Simulation summary

r²SCAN+rVV10 gives a film of RbAu(110) (Pm-3m) on KSmS2(10-14) (R-3m) a W_sep of 0.48 J m-2, a shortest distance across the interface of 3.09 Å and an interface dipole of -0.85 eV.